DFT results

Crystal, Space group, Functional, Remark, Energy of mixing from Cs2ThI6 and Cs2ThBr6 in the P-3m1 structure [meV/atom]
monoclinic ThCs2I4Br2, C2/m, LC-ωPBE, doubtful: it includes the strain energy of another functional's geometry, -0.691